First-principles data

| formula | space group | theory | volume [Å³/atom] |
|---|---|---|---|
| thallium silver sulfide TlAgS | Pnma | DFT-HSE06 | 25.3 |